First-principles data

formula  symmetry  method  remark  formation energy from the elements [eV/atom]
orthorhombic ScAgHfSe$_4$  Imma, no. 74  LAK  doubtful: it includes the strain energy of another functional's geometry  -1.36
tetragonal Mg$_5$Sn$_3$  P4/mmm, no. 123  AM05  doubtful: it includes the strain energy of another functional's geometry  -0.11
cubic YRu  Pm$\bar{3}$m, no. 221  PET-OMAD-S (machine-learned potential)  -  -0.22
rhombohedral CdHgZn$_3$O$_5$  R3m, no. 160  MACE-MPA-0 (machine-learned potential)  -  -1.18
orthorhombic Rh$_2$Ni$_3$  Immm, no. 71  RPA@r²SCAN  doubtful: it includes the strain energy of another functional's geometry  0.05
tetragonal YInOS$_2$  P4/nmm, no. 129  optB88-vdW  -  -2.14
rhombohedral Mg$_3$HgZn$_3$O$_7$  R3m, no. 160  DFT-PBEsol  -  -1.80
monoclinic Sc$_8$FeCu$_2$  C2/m, no. 12  BEEF-vdW  doubtful: it includes the strain energy of another functional's geometry  -0.13
IrAu5  C2/m  BLYP  doubtful: it includes the strain energy of another functional's geometry  0.26
rhombohedral Ba$_2$AuP  R3m, no. 160  DFT-PBEsol  -  -0.82
monoclinic ScAsS$_2$  C2/c, no. 15  DFT (LDA)  doubtful: it includes the strain energy of another functional's geometry  -1.14
tetragonal CrNb$_9$  P4/mmm, no. 123  SevenNet-l3i5 (machine-learned potential)  -  0.04
monoclinic AgH$_4$C$_2$N$_3$S$_2$  P2$_1$/c, no. 14  DFT (LDA)  doubtful: it includes the strain energy of another functional's geometry  -0.23
rhombohedral FeZnSn$_2$O$_6$  R3, no. 146  DFT-PBEsol  -  -1.46
monoclinic SrPb$_2$SnTe$_3$S  Pm, no. 6  PET-MAD-S 1.6 (machine-learned potential)  -  -0.86
trigonal MgSb$_4$Te$_7$  P$\bar{3}$m1, no. 164  rev-vdW-DF2  -  -0.25